{"compound": "Sc4PtGa3", "space_group": "Amm2", "method": "revTPSS", "energy of formation [eV per atom]": -0.81}
{"compound": "MgNi6Ga", "space_group": "P4/mmm", "method": "DFT (PBEsol)", "net moment [μB per atom]": 0.25}
{"compound": "BiSe2", "space_group": "C2/m", "method": "r2SCAN+rVV10", "energy of formation [eV per atom]": -0.33}
{"compound": "Heusler Pd2TiSn", "space_group": "Fm-3m", "method": "DFT (PBEsol)", "net moment [μB per atom]": 0.00}